Computed values

crystal & symmetry & case & experiment & method & remark & result \\
\hline
Zn$_2$SeTe & P3m1 & substitutional Al on the Zn site ($\mathrm{Al_{Zn}}$) (next to 1 Se and 3 Te), with 12.5% aluminum & undoped ZnSe0.5Te0.5 (alloy, F-43m): band gap = 2.3 eV & PBE & - & calculated widest band gap in the vicinity of the Fermi level 0.640 eV; calculated gap between the highest occupied and lowest unoccupied levels 0.000 eV \\
2H-MoS$_2$ & - & neutral missing S atom ($\mathrm{v_{S}}$), biaxially strained by +2.4% in the (0001) plane, cell of 24 atoms & - & PBEsol0 & - & calculated widest band gap in the vicinity of the Fermi level 1.201 eV; calculated gap between the highest occupied and lowest unoccupied levels 1.201 eV \\
Cd$_2$Sn$_3$O$_8$ & C2/m & - & - & PBE0@PBE & - & calculated widest band gap in the vicinity of the Fermi level 3.272 eV; calculated gap between the highest occupied and lowest unoccupied levels 3.272 eV \\
Mg$_2$ZnO$_3$ & P$\bar{3}$m1 & +3% biaxial epitaxial strain on (0001), i.e. {111} referred to the cubic parent cell & - & PBEsol & - & calculated widest band gap in the vicinity of the Fermi level 2.844 eV; calculated gap between the highest occupied and lowest unoccupied levels 2.844 eV \\
Bi2O2S & I4/mmm & N substituting for O, 1 in 10 & - & LAK & - & calculated widest band gap in the vicinity of the Fermi level 1.569 eV; calculated gap between the highest occupied and lowest unoccupied levels 0.000 eV \\
kyanite (Al$_2$SiO$_5$) & P$\bar{1}$ & neutral missing O atom ($\mathrm{v_{O}}$) (site 5 of 10), 32 atoms per supercell & undoped Al2SiO5 (kyanite, P-1): band gap = 9.4 eV (300 K, normal-incidence specular reflectance) & PBEsol & - & calculated widest band gap in the vicinity of the Fermi level 3.371 eV; calculated gap between the highest occupied and lowest unoccupied levels 3.371 eV \\
Pb3SeTe2 & P-3m1 & - & - & LDA & - & calculated widest band gap in the vicinity of the Fermi level 0.369 eV; calculated gap between the highest occupied and lowest unoccupied levels 0.369 eV \\
In3GaTe2Se2 & P3m1 & - & - & r2SCAN+D3(BJ) & - & calculated widest band gap in the vicinity of the Fermi level 0.569 eV; calculated gap between the highest occupied and lowest unoccupied levels 0.569 eV \\
GeSi$_5$N$_8$ & I$\bar{4}$ & substitutional C on the N site ($\mathrm{C_{N}}$) (next to 1 Ge and 2 Si), 1 out of 16 & - & PBE0@PBE & doubtful & calculated widest band gap in the vicinity of the Fermi level 2.980 eV \\
Ga$_2$SeS & R3m & substitutional Te on the S site ($\mathrm{Te_{S}}$), 1 out of 7 & - & PBE+D4 & - & calculated widest band gap in the vicinity of the Fermi level 1.040 eV; calculated gap between the highest occupied and lowest unoccupied levels 1.040 eV \\
MoSeTe & P$\bar{6}$m2 & substitutional P on the Se site ($\mathrm{P_{Se}}$), 1 out of 8 & - & rev-vdW-DF2 & - & calculated widest band gap in the vicinity of the Fermi level 0.231 eV; calculated gap between the highest occupied and lowest unoccupied levels 0.000 eV \\
In2GeSiO7 & Cm & neutral In interstitial, 33-atom cell & - & PBEsol & - & calculated widest band gap in the vicinity of the Fermi level 1.246 eV; calculated gap between the highest occupied and lowest unoccupied levels 0.000 eV \\
Li$_2$TaNbO$_6$ & R3 & neutral missing Li atom ($\mathrm{v_{Li}}$) (site 2 of 2), 40 atoms per supercell & - & PBEsol & - & calculated widest band gap in the vicinity of the Fermi level 3.231 eV; calculated gap between the highest occupied and lowest unoccupied levels 0.000 eV \\
Ga$_2$AlAs$_3$ & Cm & neutral Ga-on-Al antisite defect ($\mathrm{Ga_{Al}}$), 30 atoms per supercell & - & LDA & doubtful & calculated widest band gap in the vicinity of the Fermi level 0.332 eV \\
Na$_3$SbO$_3$ & I$\bar{4}$3m & substitutional P on the O site ($\mathrm{P_{O}}$), 1 out of 12 & - & PBEsol & - & calculated widest band gap in the vicinity of the Fermi level 1.458 eV; calculated gap between the highest occupied and lowest unoccupied levels 0.174 eV \\
CSi$_7$ & Pmm2 & substitutional Al on the C site ($\mathrm{Al_{C}}$), 1 out of 4 & - & AM05 & - & calculated widest band gap in the vicinity of the Fermi level 0.249 eV; calculated gap between the highest occupied and lowest unoccupied levels 0.000 eV \\